{"compound": "polar orthorhombic (Pca21) HfO2 with Gd on 6.25% of the cation sites and compensating vacancies on 1.56% of the O sites", "system": "(111) film at +2% biaxial strain, one quasi-random Hf30Gd2O63 cell, uniform polarization reversal through the tetragonal structure", "method": "PBEsol", "remark": "not checked against measurements; the tetragonal structure is no minimum here, so the path may pass by others", "switching barrier [meV per formula unit]": 50.3, "energy of the reversed state relative to the start, with the dopants left in place [meV per formula unit]": 16.2, "spontaneous polarization (half the charge switched along c) [μC/cm²]": 44.1}